Computed values

1. α-Ti (space group P63/mmc), (0001) face, 4.6 Å thick layer: DFT-PBE electronic DOS in a window of about ±0.2 eV centered on the Fermi energy 2.007 states/eV per atom
2. HfSeTe (space group P3m1), free-standing 2D crystal, 1 layer thick: DFT (LDA) electronic DOS in a window of about ±0.2 eV centered on the Fermi energy 0.242 states/eV per atom
3. Mo2ZrN3 (space group P6322), (10-10) face, 8.7 Å thick layer: DFT (LDA) electronic DOS in a window of about ±0.2 eV centered on the Fermi energy 0.474 states/eV per atom
4. ordered W0.2Mo0.8 (space group Fmmm): DFT-PBE electronic DOS in a window of about ±0.2 eV centered on the Fermi energy 0.587 states/eV per atom
5. CuSnO2 (space group P4mm), sheet, 3 layers: r²SCAN+SOC (remark: doubtful) electronic DOS in a window of about ±0.2 eV centered on the Fermi energy 0.247 states/eV per atom
6. α-Zr, (0001) face, 15.4 Å thick layer: SCAN electronic DOS in a window of about ±0.2 eV centered on the Fermi energy 1.151 states/eV per atom
7. hcp Ru (space group P63/mmc), (0001) surface, 10.7 Å film: WC electronic DOS in a window of about ±0.2 eV centered on the Fermi energy 1.185 states/eV per atom
8. GaSbP6 (space group R3m): DFT (LDA) electronic DOS in a window of about ±0.2 eV centered on the Fermi energy 0.196 states/eV per atom
9. CuAgCo2 (space group P4mm): DFT-r2SCAN electronic DOS in a window of about ±0.2 eV centered on the Fermi energy 0.681 states/eV per atom, mean Fermi velocity ⟨v_F⟩ 4.170 10⁵ m/s, spin polarisation in the vicinity of the Fermi level -58.03 %, maximum local spin moment 1.964 μ_B
10. rocksalt ZrN (space group Fm-3m), (001) face, 4.6 Å thick layer: DFT-PBE electronic DOS in a window of about ±0.2 eV centered on the Fermi energy 0.479 states/eV per atom
11. NiMnAs (space group F-43m), (110) face, 6.0 Å thick layer: DFT-PBE electronic DOS in a window of about ±0.2 eV centered on the Fermi energy 0.472 states/eV per atom, spin polarisation in the vicinity of the Fermi level 35.50 %, maximum local spin moment 3.647 μ_B
12. ZrHfC (space group Pmn21), (100) face, 10.0 Å thick layer: DFT-PBEsol electronic DOS in a window of about ±0.2 eV centered on the Fermi energy 0.681 states/eV per atom